Simulation summary

Within DFT (r2SCAN), an O atom (bonded to 1 In, 1 Ga and 1 Zn; 3.60 Å from the defect) at interstitial H (charge -1; as a hydroxyl; nearest metals Zn at 2.6 Å, In at 2.8 Å, In at 2.8 Å, Zn at 2.9 Å and Zn at 3.1 Å) in a-InGaZnO4 (low density, 4.75 g/cc) (remark: not checked against measurements; a learned potential made the glass; it may ionize in a larger cell; metals trap two of the electrons, and in HSE06 such forms are almost never as stable as charge +1; without the cell's charged background, about 0.2 eV higher per unit of positive charge; with the core hole its sign may differ) is found to have an initial-state chemical shift of the O 1s binding energy from its mean in the defect-free film of -0.31 eV and an initial-state oxygen 1s core-electron binding energy minus that of the same atom without the defect of -0.01 eV.